1. V2RuSi (space group F-43m): DFT-r2SCAN volume per atom 13.0 Å3/atom